Simulation summary

Co2MoGa (space group Fm-3m) was studied in r²SCAN, where its μ_0M_s equals 0.69 T and its spin polarisation at the Fermi level equals 97 %.

Ba2YF7 (space group P21/c, #14) was studied in r²SCAN, where its hole effective mass at 7° from the c* axis equals 23 m₀.

Within r²SCAN, BiZrIrO6 (space group P-31c, #163) is found to have an average volume of bismuth atoms by Bader partitioning of 17.8 Å³, an average volume of zirconium atoms by Bader partitioning of 10.2 Å³, an average volume of iridium atoms by Bader partitioning of 11.5 Å³ and an average volume of oxygen atoms by Bader partitioning of 13.7 Å³.

TeSe (space group I4/mmm, #139) was studied in r2SCAN+rVV10, where its elastic tensor component C11 equals 115 GPa, its elastic tensor component C12 equals 102 GPa, its elastic tensor component C13 equals 14.7 GPa, its elastic tensor component C33 equals 100 GPa, its elastic tensor component C44 equals 8.5 GPa and its elastic tensor component C66 equals 48.5 GPa.